Calculated properties

Crystal; Space group; Theory; Result
Y2GaAs; Cmcm; r2SCAN; "density 5.46 g/cm³; formation energy with respect to competing phases 15 meV per atom; cohesive energy 4.76 eV/atom; density of states at the Fermi energy 0.38 per eV per atom"
Co3TeO6; C2/c; r²SCAN+U; "density 5.88 g/cm³; formation energy with respect to competing phases -16 meV per atom"